Simulation summary

crystal, system, functional, remark, infrared intensity per cell for polarization perpendicular to the surface [km/mol]
amorphous SiO2 with 4.1 OH/nm², "band of the C-C stretch of CH3 bonded to C (mixed with the N-C stretch of CH2 bonded to C and N; the lower in wavenumber of 2 such; one mode per cell) at the reacting site before the step O-H* + (O)2Hf(NEtMe)2* → (O)3Hf(NEtMe)* + HNEtMe (earlier: Hf(NEtMe)4 binds at O-H and loses NEtMe as HNEtMe, then the grafted group loses NEtMe as HNEtMe to another O-H), 1.5 nm² cell", DFT-PBEsol, "not checked against measurements; one small patch, and a learned potential made the glass", 0.0